Ti6CoBi2 (P-62m) by DFT (PBEsol) => incompressibility 118 GPa
Ca6Ta7N14 (P-1) by r2SCAN meta-GGA => incompressibility 195 GPa